{"compound": "MgZrO3", "space_group": "R3c", "method": "r2SCANh", "static ε_r": 18}